Relaxed structures from a DFT study of interstitial C in Bi3SbTe6 (R-3m)

They can include metastable forms and reference structures, such as a clean host or a free molecule. Learned potentials proposed many of the starting structures, and made any amorphous part.

A periodic cell (Bi36CSb12Te72, atomic moments summing to 1.2 μB), relaxed in r2SCAN+rVV10:
121
Lattice="-4.3691 -12.6126 10.4233 -13.1074 2.5225 10.4233 -13.1074 -2.5225 -10.4233" pbc="T T T"
Te -15.409 -3.848 -6.794
Te -13.105 -2.517 -4.839
Te -15.275 -6.166 -3.732
Te -10.921 -6.188 -3.707
Te -17.343 -2.574 -3.727
Te -8.868 -2.606 -3.699
C -13.107 -2.515 -2.769
Bi -15.268 -8.761 -2.066
Sb -17.448 -5.029 -2.051
Bi -19.586 -1.273 -2.059
Sb -8.775 -5.049 -2.024
Bi -6.63 -1.29 -2.035
Bi -13.107 -4.792 -1.934
Bi -15.073 -1.38 -1.93
Bi -11.147 -1.387 -1.919
Te -15.274 -11.319 -0.053
Te -8.748 -7.571 0.03
Te -17.462 -7.525 -0.039
Te -13.102 -7.536 0.027
Te -19.612 -3.79 -0.036
Te -6.597 -3.8 -0.002
Te -17.448 -0.005 0.037
Te -4.404 -0.012 -0.031
Te -15.319 -3.796 0.098
Te -10.902 -3.802 0.119
Te -8.77 -0.017 0.053
Bi -15.245 -13.839 1.95
Sb -17.474 -10.018 1.917
Sb -4.428 -2.556 1.929
Sb -21.782 -2.548 1.918
Bi -19.695 -13.852 1.958
Bi -21.854 -10.101 2.014
Bi -13.097 -10.085 2.009
Bi -24.033 -6.301 2.017
Bi -19.648 -6.296 2.03
Bi -26.209 -2.549 1.96
Bi -15.29 -6.317 2.088
Bi -10.917 -6.332 2.095
Bi -6.569 -6.309 2.055
Bi -17.488 -2.508 2.092
Sb -13.106 -2.515 2.097
Bi -8.726 -2.519 2.106
Te -17.473 -12.466 3.617
Te -23.9 -1.323 3.619
Te -24.073 -8.85 3.721
Te -19.591 -8.869 3.69
Te -15.369 -8.9 3.721
Te -6.615 -8.862 3.748
Te -21.842 -4.959 3.697
Te -4.363 -4.956 3.717
Te -19.763 -1.285 3.726
Te -6.448 -1.288 3.741
Te -21.824 -12.609 3.764
Te -13.124 -12.614 3.763
Te -10.874 -8.898 3.76
Te -17.493 -5.052 3.819
Te -8.726 -5.057 3.837
Te -26.201 -5.023 3.767
Te -13.115 -4.998 3.791
Te -15.255 -1.285 3.793
Te -10.969 -1.285 3.798
Te -4.346 -7.538 6.615
Te -17.531 -0.007 6.636
Te -8.691 0.006 6.62
Te -19.541 -11.393 6.731
Te -15.42 -11.409 6.738
Te -24.046 -11.312 6.689
Te -10.91 -11.338 6.702
Te -6.63 -11.314 6.683
Te -17.488 -7.66 6.714
Te -26.194 -7.608 6.682
Te -21.847 -7.575 6.653
Te -13.132 -7.608 6.65
Te -8.741 -7.642 6.685
Te -19.761 -3.76 6.701
Te -15.255 -3.768 6.704
Te -10.976 -3.759 6.695
Te -6.461 -3.733 6.667
Te -13.109 -0.074 6.688
Sb -26.188 -10.078 8.394
Bi -21.806 -10.112 8.399
Sb -17.484 -10.11 8.415
Bi -13.16 -10.135 8.409
Sb -8.768 -10.101 8.4
Bi -4.362 -10.067 8.356
Bi -24.033 -6.265 8.39
Bi -19.688 -6.325 8.411
Bi -15.292 -6.332 8.409
Bi -10.941 -6.331 8.385
Bi -6.533 -6.301 8.364
Bi -17.509 -2.519 8.388
Sb -13.115 -2.537 8.401
Bi -8.715 -2.51 8.37
Bi -15.321 1.252 8.367
Bi -10.894 1.259 8.361
Te -26.177 -12.61 10.377
Te -24.01 -8.813 10.405
Te -10.946 -8.843 10.413
Te -6.563 -8.819 10.381
Te -17.482 -5.045 10.44
Te -13.107 -5.048 10.419
Te -8.733 -5.041 10.402
Te -15.305 -1.27 10.397
Te -10.908 -1.265 10.388
Te -17.478 -12.577 10.548
Te -19.667 -8.827 10.46
Te -15.288 -8.833 10.461
Bi -10.931 -11.35 12.44
Bi -24.023 -11.336 12.435
Sb -21.84 -7.557 12.431
Sb -13.105 -7.558 12.427
Bi -19.68 -11.321 12.523
Bi -15.277 -11.322 12.526
Bi -17.473 -7.574 12.477
Bi -15.282 -3.775 12.454
Te -21.883 -10.002 14.184
Te -13.071 -9.991 14.184
Te -15.22 -6.324 14.16
Te -17.477 -10.064 14.264
Te -15.21 -8.782 17.1
Te -17.476 -10.088 20.796

A periodic cell (Bi36CSb12Te72, charge -2), relaxed in r2SCAN+rVV10:
121
Lattice="-4.3691 -12.6126 10.4233 -13.1074 2.5225 10.4233 -13.1074 -2.5225 -10.4233" pbc="T T T"
Te -15.37 -3.828 -6.721
Te -15.531 -6.354 -3.876
Te -13.139 -2.475 -3.932
Te -8.685 -2.564 -3.837
Te -17.461 -2.573 -3.747
Bi -13.21 -5.095 -2.262
Sb -8.613 -5.125 -2.18
Bi -10.931 -1.123 -2.245
Bi -15.297 -8.813 -2.069
Bi -15.252 -1.266 -2.07
Sb -17.45 -5.031 -2.019
Bi -19.649 -1.264 -2.05
Bi -6.581 -1.286 -2.029
Te -10.907 -3.789 -0.745
Te -13.079 -7.498 -0.097
Te -8.786 -7.502 -0.07
Te -15.208 -3.796 -0.099
Te -13.042 -0.038 -0.059
Te -15.294 -11.338 -0.048
Te -17.469 -7.552 -0.048
Te -19.65 -3.772 -0.036
Te -6.658 -3.801 -0.012
Te -8.809 -0.062 0.01
Te -4.403 -0.009 0.029
Te -0.012 -0.003 -0.008
C -10.957 -3.751 1.359
Bi -19.684 -13.86 2.015
Bi -15.276 -13.844 1.995
Bi -21.854 -10.102 2.015
Sb -17.46 -10.072 1.957
Bi -13.046 -10.038 2.006
Bi -24.044 -6.29 2.014
Bi -19.634 -6.276 1.992
Bi -15.278 -6.277 1.956
Bi -6.612 -6.3 2.007
Bi -26.228 -2.527 2.01
Sb -21.817 -2.51 1.961
Bi -17.373 -2.494 2.04
Bi -10.927 -6.001 2.082
Sb -12.76 -2.718 2.063
Bi -9.006 -2.667 2.115
Sb -4.457 -2.495 2.051
Te -13.1 -12.577 3.725
Te -17.468 -12.51 3.691
Te -24.094 -8.856 3.714
Te -10.857 -8.922 3.746
Te -6.643 -8.869 3.71
Te -19.583 -8.846 3.683
Te -15.339 -8.818 3.653
Te -21.819 -4.964 3.692
Te -17.43 -5.048 3.73
Te -4.428 -5.003 3.703
Te -23.956 -1.279 3.686
Te -19.688 -1.295 3.661
Te -21.859 -12.601 3.771
Te -26.232 -5.041 3.776
Te -6.449 -1.277 3.796
Te -15.331 -1.228 3.807
Te -8.7 -5.103 3.93
Te -13.182 -5.034 3.861
Te -10.994 -1.22 3.9
Te -23.943 -3.792 6.549
Te -15.352 -11.114 6.569
Te -21.83 -7.572 6.593
Te -4.394 -7.596 6.614
Te -19.554 -3.837 6.555
Te -17.515 0.012 6.649
Te -8.732 0.008 6.624
Te -24.087 -11.311 6.671
Te -19.587 -11.295 6.672
Te -10.879 -11.335 6.713
Te -6.649 -11.329 6.703
Te -8.765 -7.676 6.696
Te -26.224 -7.645 6.654
Te -17.481 -7.625 6.696
Te -13.105 -7.588 6.658
Te -11.001 -3.758 6.708
Te -15.252 -3.727 6.723
Te -6.521 -3.741 6.691
Te -13.16 -0.064 6.703
Bi -24.014 -6.285 8.326
Sb -26.217 -10.08 8.389
Bi -21.827 -10.066 8.368
Sb -17.484 -10.098 8.431
Bi -13.134 -10.113 8.408
Sb -8.773 -10.11 8.426
Bi -4.375 -10.076 8.384
Bi -19.679 -6.317 8.386
Bi -15.306 -6.319 8.37
Bi -10.948 -6.327 8.402
Bi -6.559 -6.314 8.352
Bi -17.531 -2.507 8.403
Sb -13.143 -2.524 8.44
Bi -8.734 -2.51 8.389
Bi -15.343 1.251 8.4
Bi -10.929 1.251 8.366
Te -26.221 -12.608 10.391
Te -21.815 -12.607 10.388
Te -24.037 -8.808 10.371
Te -19.656 -8.832 10.378
Te -15.3 -8.838 10.438
Te -10.939 -8.838 10.432
Te -6.564 -8.827 10.412
Te -17.504 -5.043 10.423
Te -13.117 -5.041 10.425
Te -8.739 -5.035 10.413
Te -15.307 -1.267 10.417
Te -10.93 -1.251 10.416
Bi -24.024 -11.328 12.399
Bi -17.513 -7.595 12.438
Sb -13.117 -7.576 12.423
Sb -21.9 -7.532 12.446
Bi -15.31 -3.768 12.441
Bi -19.629 -11.426 12.48
Bi -15.317 -11.359 12.453
Bi -10.945 -11.419 12.491
Te -21.831 -10.014 14.088
Te -15.259 -6.344 14.129
Te -17.492 -10.087 14.216
Te -13.13 -10.02 14.151
Te -15.249 -8.795 17.1

A periodic cell (Bi36CSb12Te72, charge -1, atomic moments summing to 0.6 μB), relaxed in r2SCAN+rVV10:
121
Lattice="-4.3691 -12.6126 10.4233 -13.1074 2.5225 10.4233 -13.1074 -2.5225 -10.4233" pbc="T T T"
Te -15.414 -3.838 -6.817
Te -13.091 -2.752 -4.835
Te -15.263 -6.157 -3.718
Te -10.918 -6.198 -3.689
Te -17.31 -2.573 -3.73
Te -8.895 -2.614 -3.692
C -13.105 -2.522 -2.732
Bi -15.273 -8.746 -2.066
Bi -19.551 -1.284 -2.068
Sb -17.436 -5.063 -2.033
Sb -8.779 -5.051 -2.023
Bi -6.647 -1.295 -2.032
Bi -13.106 -4.747 -1.901
Bi -15.037 -1.386 -1.947
Bi -11.199 -1.384 -1.925
Te -15.267 -11.32 -0.064
Te -17.454 -7.527 -0.065
Te -8.747 -7.578 0.048
Te -19.598 -3.796 -0.043
Te -6.607 -3.806 -0.001
Te -4.41 -0.009 -0.043
Te -13.096 -7.558 0.059
Te -15.312 -3.8 0.141
Te -17.445 -0.005 0.061
Te -8.764 -0.015 0.08
Te -10.893 -3.805 0.162
Te -13.107 0.032 0.17
Sb -21.767 -2.536 1.894
Sb -4.428 -2.537 1.916
Bi -19.691 -13.848 1.964
Bi -15.231 -13.84 1.956
Bi -21.84 -10.106 2.013
Sb -17.462 -10.095 1.996
Bi -13.098 -10.089 2.018
Bi -24.02 -6.292 2.014
Bi -19.632 -6.309 2.018
Bi -26.195 -2.536 1.953
Bi -15.293 -6.338 2.084
Bi -10.924 -6.33 2.1
Bi -6.567 -6.297 2.066
Bi -17.49 -2.509 2.108
Sb -13.106 -2.53 2.114
Bi -8.719 -2.514 2.129
Te -23.876 -1.325 3.598
Te -17.469 -12.535 3.661
Te -19.587 -8.88 3.701
Te -24.056 -8.842 3.717
Te -21.826 -4.964 3.678
Te -4.351 -4.943 3.714
Te -19.774 -1.29 3.731
Te -6.424 -1.273 3.748
Te -21.812 -12.601 3.767
Te -13.127 -12.632 3.778
Te -15.367 -8.93 3.751
Te -10.881 -8.909 3.777
Te -6.616 -8.857 3.757
Te -17.497 -5.066 3.823
Te -26.189 -5.009 3.765
Te -13.124 -5.021 3.807
Te -15.262 -1.289 3.814
Te -10.958 -1.287 3.822
Te -8.721 -5.058 3.856
Te -4.335 -7.526 6.602
Te -17.544 -0.009 6.64
Te -8.672 0.015 6.614
Te -19.53 -11.395 6.741
Te -24.029 -11.31 6.693
Te -10.924 -11.345 6.708
Te -6.629 -11.309 6.683
Te -17.493 -7.668 6.736
Te -26.184 -7.599 6.684
Te -21.841 -7.578 6.667
Te -13.14 -7.619 6.659
Te -8.742 -7.641 6.682
Te -19.767 -3.766 6.711
Te -15.263 -3.774 6.711
Te -10.971 -3.758 6.689
Te -6.443 -3.721 6.655
Te -13.106 -0.069 6.685
Te -15.434 -11.417 6.75
Sb -26.186 -10.066 8.398
Bi -21.807 -10.12 8.413
Sb -17.49 -10.112 8.434
Bi -13.164 -10.146 8.42
Sb -8.762 -10.096 8.402
Bi -4.353 -10.051 8.355
Bi -24.027 -6.254 8.391
Bi -19.695 -6.325 8.43
Bi -15.291 -6.333 8.424
Bi -10.939 -6.33 8.379
Bi -6.52 -6.298 8.365
Bi -17.516 -2.515 8.397
Sb -13.114 -2.534 8.398
Bi -8.696 -2.507 8.358
Bi -15.322 1.257 8.366
Bi -10.881 1.266 8.357
Te -26.165 -12.612 10.366
Te -24.009 -8.822 10.418
Te -10.944 -8.838 10.412
Te -6.562 -8.809 10.357
Te -13.105 -5.044 10.415
Te -8.73 -5.039 10.391
Te -15.302 -1.268 10.39
Te -10.901 -1.264 10.371
Te -19.667 -8.827 10.481
Te -15.283 -8.832 10.48
Te -17.48 -5.043 10.451
Bi -24.016 -11.338 12.437
Bi -10.933 -11.348 12.435
Sb -21.85 -7.556 12.449
Sb -13.096 -7.553 12.432
Bi -19.683 -11.325 12.543
Bi -15.273 -11.327 12.543
Bi -17.473 -7.573 12.49
Bi -15.274 -3.764 12.457
Te -21.891 -10.007 14.203
Te -13.053 -9.978 14.193
Te -15.211 -6.313 14.164
Te -17.474 -10.059 14.281
Te -15.202 -8.774 17.097
Te -17.473 -10.082 20.779

A periodic cell (Bi36CSb12Te72, charge +1, atomic moments summing to 0.6 μB), relaxed in r2SCAN+rVV10:
121
Lattice="-4.3691 -12.6126 10.4233 -13.1074 2.5225 10.4233 -13.1074 -2.5225 -10.4233" pbc="T T T"
Te -15.353 -3.819 -6.681
Te -13.098 -2.54 -3.863
Te -15.36 -6.313 -3.796
Te -17.485 -2.612 -3.765
Te -8.704 -2.578 -3.804
Bi -13.069 -5.085 -2.154
Sb -8.694 -5.089 -2.159
Bi -15.296 -8.873 -2.065
Sb -17.491 -5.097 -2.104
Bi -15.259 -1.277 -2.086
Bi -10.924 -1.295 -2.101
Bi -19.654 -1.269 -2.047
Bi -6.601 -1.238 -2.025
Te -10.676 -3.967 -0.306
Te -13.065 -7.597 -0.083
Te -17.482 -15.121 0.023
Te -15.277 -11.371 -0.03
Te -21.817 -7.565 0.021
Te -17.459 -7.591 -0.039
Te -23.998 -3.775 0.031
Te -15.245 -3.804 0.006
Te -6.59 -3.752 0.036
Te -13.095 -0.074 -0.024
Te -21.817 -0.007 0
Te -17.442 -0.018 -0.026
Te -19.571 -3.763 0.052
Sb -12.967 -2.855 1.649
Bi -10.849 -6.398 1.941
Bi -8.681 -2.613 1.893
Bi -19.686 -13.872 2.049
Bi -15.262 -13.88 2.036
Bi -21.837 -10.108 2.048
Sb -17.464 -10.114 1.982
Bi -13.09 -10.127 1.974
Bi -15.274 -6.397 1.987
Bi -19.6 -6.312 2.03
Bi -6.543 -6.322 2.019
Bi -26.217 -2.526 2.041
Sb -21.795 -2.526 2.003
Sb -4.366 -2.512 2.018
Bi -24.012 -6.303 2.054
Bi -17.427 -2.523 2.069
C -13.446 -1.588 3.277
Te -13.039 -5.104 3.619
Te -17.464 -12.55 3.715
Te -24.085 -8.874 3.739
Te -19.563 -8.884 3.72
Te -15.319 -8.915 3.698
Te -10.83 -8.884 3.663
Te -6.621 -8.859 3.703
Te -8.741 -5.057 3.731
Te -21.789 -4.985 3.725
Te -4.381 -4.975 3.721
Te -23.941 -1.3 3.722
Te -19.664 -1.284 3.727
Te -6.57 -1.322 3.695
Te -21.868 -12.62 3.802
Te -13.07 -12.607 3.764
Te -17.378 -5.08 3.764
Te -26.204 -5.043 3.793
Te -11.482 -1.146 3.91
Te -15.295 -0.977 4.008
Te -19.523 -3.842 6.502
Te -21.804 -7.604 6.567
Te -13.072 -7.565 6.634
Te -4.387 -7.589 6.615
Te -23.932 -3.795 6.584
Te -8.765 -0.009 6.65
Te -24.079 -11.338 6.672
Te -19.572 -11.341 6.659
Te -15.319 -11.329 6.66
Te -10.862 -11.307 6.694
Te -6.643 -11.317 6.712
Te -26.202 -7.67 6.661
Te -17.39 -7.709 6.672
Te -8.747 -7.634 6.699
Te -6.504 -3.756 6.695
Te -15.149 -3.743 6.678
Te -10.976 -3.722 6.742
Te -17.522 0.053 6.676
Te -13.156 -0.012 6.803
Bi -23.981 -6.345 8.33
Bi -19.606 -6.301 8.26
Bi -17.423 -2.564 8.26
Sb -17.445 -10.151 8.385
Sb -26.21 -10.105 8.391
Bi -21.82 -10.095 8.354
Bi -13.103 -10.084 8.387
Sb -8.755 -10.093 8.431
Bi -4.383 -10.089 8.379
Bi -15.253 -6.344 8.39
Bi -10.917 -6.322 8.417
Bi -6.546 -6.348 8.401
Bi -8.745 -2.502 8.426
Bi -10.907 1.278 8.428
Sb -13.095 -2.509 8.484
Bi -15.348 1.287 8.464
Te -21.766 -5.069 10.315
Te -13.163 -12.598 10.427
Te -23.995 -8.84 10.373
Te -19.629 -8.811 10.374
Te -15.29 -8.821 10.417
Te -10.937 -8.819 10.437
Te -6.557 -8.838 10.421
Te -17.466 -5.008 10.376
Te -13.099 -5.031 10.441
Te -15.324 -1.243 10.448
Te -8.79 -12.588 10.453
Sb -21.819 -7.545 12.337
Bi -24.012 -11.341 12.422
Bi -19.657 -11.217 12.387
Sb -13.106 -7.557 12.445
Bi -17.465 -7.511 12.424
Bi -15.375 -11.291 12.458
Bi -10.956 -11.345 12.467
Bi -15.275 -3.766 12.457
Te -21.832 -9.965 14.089
Te -17.508 -9.988 14.188
Te -13.158 -10.018 14.156
Te -15.239 -6.322 14.156
Te -15.24 -8.804 17.116

A periodic cell (Bi36CSb12Te72, charge +3, atomic moments summing to 0.6 μB), relaxed in r2SCAN+rVV10:
121
Lattice="-4.3691 -12.6126 10.4233 -13.1074 2.5225 10.4233 -13.1074 -2.5225 -10.4233" pbc="T T T"
Te -15.363 -3.83 -6.737
Te -17.487 -2.597 -3.77
Te -13.149 -2.506 -3.802
Te -15.341 -6.26 -3.748
Te -8.732 -2.666 -3.706
Sb -17.471 -5.071 -2.096
Bi -13.018 -5.055 -2.11
Bi -19.674 -1.257 -2.071
Bi -15.334 -1.243 -2.073
Bi -15.293 -8.837 -2.05
Bi -11.1 -1.166 -1.986
Bi -6.356 -1.166 -1.982
Sb -8.727 -5.193 -1.929
Te -15.28 -11.338 -0.012
Te -17.451 -7.565 -0.01
Te -13.098 -7.544 -0.021
Te -24.009 -3.783 0.001
Te -19.661 -3.782 0.001
Te -15.269 -3.783 0.022
Te -10.919 -3.789 -0.021
Te -6.54 -3.795 -0.024
Te -8.732 -0.017 -0.04
Sb -21.841 -2.646 1.776
Bi -26.393 -2.642 1.869
Bi -17.284 -2.647 1.871
Bi -15.242 -13.787 1.995
Bi -21.836 -10.1 2.008
Sb -17.47 -10.062 1.977
Bi -13.088 -10.053 2.008
Bi -24.044 -6.343 2.023
Bi -19.634 -6.337 2.023
Bi -15.27 -6.344 2.041
Bi -10.898 -6.285 2.038
Bi -6.551 -6.299 2.033
Sb -13.029 -2.532 2.037
Bi -8.724 -2.531 2.014
Sb -4.419 -2.532 2.031
Bi -19.613 -13.83 2.065
Te -17.455 -12.526 3.723
Te -24.087 -8.882 3.715
Te -19.595 -8.873 3.719
Te -15.344 -8.878 3.727
Te -10.849 -8.854 3.736
Te -6.595 -8.865 3.733
Te -21.839 -4.987 3.661
Te -13.086 -4.974 3.734
Te -4.37 -4.98 3.726
Te -15.207 -1.317 3.696
Te -10.94 -1.285 3.728
Te -6.511 -1.286 3.725
Te -21.841 -12.61 3.768
Te -13.104 -12.545 3.771
Te -26.226 -5.044 3.755
Te -17.446 -5.041 3.76
Te -8.722 -5.034 3.784
Te -23.696 -1.221 3.831
Te -19.988 -1.227 3.844
C -21.846 -0.797 4.737
Te -21.842 -7.581 6.617
Te -13.103 -7.572 6.618
Te -4.356 -7.568 6.618
Te -17.423 0.004 6.626
Te -8.732 -0.002 6.602
Te -24.087 -11.318 6.667
Te -19.612 -11.311 6.668
Te -15.377 -11.293 6.686
Te -10.827 -11.293 6.685
Te -6.588 -11.308 6.665
Te -26.209 -7.639 6.671
Te -17.474 -7.625 6.671
Te -8.719 -7.619 6.671
Te -23.929 -3.787 6.668
Te -19.745 -3.8 6.677
Te -10.971 -3.763 6.661
Te -6.482 -3.761 6.66
Te -15.222 -3.749 6.683
Te -13.081 -0.076 6.652
Bi -17.549 -2.553 8.323
Sb -13.1 -2.558 8.33
Bi -8.731 -2.529 8.336
Bi -15.237 1.279 8.345
Bi -10.903 1.265 8.35
Sb -26.21 -10.105 8.386
Bi -21.846 -10.1 8.373
Sb -17.493 -10.061 8.403
Bi -13.102 -10.08 8.379
Bi -4.357 -10.079 8.367
Sb -8.711 -10.049 8.388
Bi -24.025 -6.368 8.375
Bi -19.66 -6.381 8.4
Bi -15.273 -6.333 8.391
Bi -10.926 -6.33 8.382
Bi -6.529 -6.324 8.387
Te -30.554 -12.604 10.419
Te -26.208 -12.609 10.397
Te -21.86 -12.606 10.425
Te -17.483 -12.61 10.378
Te -8.716 -12.612 10.375
Te -24.019 -8.828 10.421
Te -19.661 -8.845 10.416
Te -15.292 -8.835 10.399
Te -10.911 -8.832 10.4
Te -6.538 -8.828 10.406
Te -21.842 -5.066 10.423
Te -17.471 -5.04 10.409
Te -13.107 -5.045 10.401
Te -8.727 -5.041 10.404
Te -15.293 -1.263 10.443
Bi -24.086 -11.286 12.425
Bi -15.273 -11.339 12.438
Bi -10.918 -11.336 12.438
Bi -17.476 -7.589 12.441
Sb -13.097 -7.564 12.402
Bi -19.686 -11.329 12.505
Sb -21.831 -7.565 12.476
Bi -15.292 -3.837 12.464
Te -13.098 -10.02 14.128
Te -15.227 -6.371 14.145
Te -17.457 -10.096 14.2
Te -21.86 -10.022 14.166
Te -15.217 -8.793 17.092

A periodic cell (Bi18CSb6Te36, charge +2), relaxed in r2SCAN+rVV10:
61
Lattice="-4.3691 -2.5225 -10.4233 8.7383 5.045 -10.4233 0 -15.1351 0" pbc="T T T"
Te 4.348 -12.617 -20.818
Bi 4.509 -0.14 -18.923
Sb 4.31 -7.574 -18.773
Te 4.355 -10.036 -17.061
Te 1.927 -13.845 -17.043
Te 2.197 -6.332 -17.049
Te 4.379 -2.547 -17.042
Te 4.399 2.523 -14.258
Te 2.28 -8.809 -14.214
Te 6.49 -8.799 -14.202
Te 4.354 -5.083 -14.217
Te -0.006 -5.04 -14.218
Te 6.594 -1.243 -14.211
Te -0.007 -12.802 -14.138
Te 2.062 -1.241 -14.147
Bi 0.087 -7.594 -12.531
Sb 4.396 -7.513 -12.485
Bi 6.539 -3.79 -12.471
Bi 4.374 -0.006 -12.508
Bi 6.568 3.759 -12.477
Bi -2.32 -11.28 -12.398
Bi 2.331 -11.314 -12.429
Bi -2.177 -3.813 -12.429
Bi 2.188 -3.804 -12.442
Sb -0.008 -0.094 -12.381
Te 4.361 -10.074 -10.494
Te 6.589 1.227 -10.475
Te 0.017 -10.118 -10.418
Te -2.178 -6.349 -10.361
Te 2.17 -6.322 -10.423
Te 6.527 -6.288 -10.432
Te -0.012 -2.587 -10.36
Te 4.359 -2.511 -10.42
Te 2.192 1.255 -10.409
Te -2.207 -13.875 -10.331
Sb 4.378 2.433 -8.646
Bi -0.138 -12.743 -8.491
Bi 2.217 -8.814 -8.351
Bi 4.342 -5.032 -8.386
Bi -2.17 -8.908 -8.332
Bi 6.539 -8.761 -8.334
Sb 0.024 -5.095 -8.347
Bi -2.192 -1.336 -8.341
Bi 2.153 -1.295 -8.34
Bi 6.526 -1.273 -8.33
Te -2.251 -11.456 -6.659
Te -2.144 -3.883 -6.658
Te 4.388 0.099 -6.724
Te 2.589 -11.375 -6.595
Te 0.008 -7.565 -6.625
Te 4.359 -7.539 -6.602
Te 2.134 -3.826 -6.629
Te -0.026 -0.022 -6.597
C 4.461 -11.543 -5.484
Te -0.011 -10.094 -3.795
Te 2.129 -6.287 -3.772
Te 0.01 -2.573 -3.78
Te 2.234 1.278 -3.676
Bi -0.067 -12.629 -2.062
Sb 0 -5.052 -2.117
Te 0.006 -7.58 -0.03

A periodic cell (Bi18CSb6Te36, charge +4), relaxed in r2SCAN+rVV10:
61
Lattice="-4.3691 -2.5225 -10.4233 8.7383 5.045 -10.4233 0 -15.1351 0" pbc="T T T"
Bi 4.368 -0.169 -19.02
Sb 4.353 -7.514 -18.832
Te 4.369 -9.958 -17.135
Te 2.256 -6.343 -17.021
Te 4.344 -2.535 -17.049
Te 2.542 1.289 -16.912
C 4.391 1.739 -16.072
Te 0.006 -5.043 -14.284
Te 2.228 -8.851 -14.203
Te 6.528 -8.845 -14.209
Te 4.358 -5.114 -14.194
Te 2.108 -1.263 -14.157
Te 6.604 -1.254 -14.184
Te -0.031 -12.711 -14.136
Te 4.354 2.512 -14.147
Bi 0.012 -7.565 -12.57
Sb 4.43 -7.647 -12.586
Bi -2.241 -11.329 -12.496
Bi -2.115 -3.836 -12.466
Bi 2.164 -3.829 -12.475
Bi 6.581 -3.798 -12.487
Sb -0.071 -0.063 -12.511
Bi 4.369 -0.199 -12.413
Bi 6.756 3.803 -12.359
Bi 1.991 -11.281 -12.325
Te 4.385 -10.108 -10.453
Te -2.195 -13.892 -10.383
Te -0.024 -10.107 -10.426
Te -2.142 -6.372 -10.45
Te 2.18 -6.326 -10.357
Te 6.529 -6.317 -10.385
Te -0.001 -2.55 -10.394
Te 4.361 -2.575 -10.42
Te 8.728 -2.536 -10.425
Te 6.534 1.213 -10.442
Te 2.194 1.244 -10.34
Sb 0.209 -5.223 -8.577
Sb 4.173 2.372 -8.592
Bi -2.174 -16.253 -8.393
Bi 6.589 -8.723 -8.444
Bi -0.059 -12.61 -8.295
Bi 2.227 -8.932 -8.343
Bi -2.241 -8.846 -8.292
Bi 4.415 -5.113 -8.256
Bi 2.143 -1.369 -8.324
Bi 6.523 -1.309 -8.34
Te 2.256 -11.46 -6.667
Te 0.046 -7.55 -6.696
Te 2.103 -3.901 -6.653
Te 4.335 0.055 -6.695
Te -2.269 -11.392 -6.605
Te 4.397 -7.636 -6.589
Te -0.023 -0.034 -6.582
Te -2.502 -3.802 -6.476
Te 0 -10.103 -3.844
Te 2.123 -6.299 -3.794
Te 2.231 1.256 -3.767
Te 0.05 -2.613 -3.749
Bi 0.018 -12.582 -2.073
Sb 0.038 -5.064 -2.041
Te 0.019 -0.016 -0.034

A periodic cell (Bi18CSb6Te36, charge +1, atomic moments summing to 0.5 μB), relaxed in r2SCAN+rVV10 with forces of up to 0.19 eV/Å left:
61
Lattice="-4.3691 -2.5225 -10.4233 8.7383 5.045 -10.4233 0 -15.1351 0" pbc="T T T"
Sb 4.318 -7.595 -18.888
Bi 4.368 -0.045 -18.783
Te 2.136 -13.894 -17.096
Te 4.398 -10.027 -17.097
Te 2.256 -6.33 -17.094
Te 4.369 -2.525 -16.99
C -0.036 -10.167 -14.998
Te 4.381 -12.588 -14.258
Te -0.018 -12.346 -14.282
Te 1.984 -8.975 -14.297
Te 0.047 -5.066 -14.279
Te 6.491 -8.806 -14.201
Te 4.391 -5.149 -14.215
Te 2.129 -1.228 -14.172
Te 6.635 -1.238 -14.185
Bi -2.136 -3.848 -12.553
Sb 4.325 -7.61 -12.54
Bi 2.228 -3.817 -12.515
Bi 6.56 -3.807 -12.488
Bi 4.392 0.056 -12.525
Bi 6.576 3.78 -12.504
Bi -2.259 -11.386 -12.422
Bi 2.23 -11.356 -12.402
Bi 0.028 -7.548 -12.431
Sb 0.011 -0.129 -12.358
Te 0.023 -2.466 -10.518
Te -2.191 -13.917 -10.405
Te -0.012 -10.09 -10.421
Te 4.398 -10.09 -10.428
Te -2.174 -6.301 -10.424
Te 2.213 -6.298 -10.44
Te 6.551 -6.32 -10.433
Te -4.314 -2.551 -10.432
Te 4.374 -2.495 -10.412
Te 8.698 -2.507 -10.39
Te 2.193 1.237 -10.419
Te 6.587 1.247 -10.437
Bi 2.102 -8.917 -8.473
Bi 6.689 -8.901 -8.47
Bi 4.383 -4.909 -8.462
Bi -0.024 -12.653 -8.356
Bi -2.249 -8.849 -8.36
Sb -0.001 -5.113 -8.355
Sb 4.39 2.503 -8.424
Bi -2.166 -1.265 -8.341
Bi 2.176 -1.241 -8.333
Bi 6.56 -1.237 -8.347
Te 4.382 -7.599 -6.769
Te -2.25 -11.393 -6.682
Te 2.242 -11.382 -6.689
Te 0.019 -7.515 -6.678
Te 2.154 -3.827 -6.66
Te 0.001 -15.129 -6.575
Te -2.113 -3.838 -6.649
Te 4.355 0.084 -6.634
Te -0.005 -10.1 -3.828
Te 2.371 -6.455 -3.836
Te 0.006 -2.627 -3.785
Te 2.264 1.283 -3.753
Bi 0.003 -12.622 -2.063
Sb 0.027 -5.071 -2.059
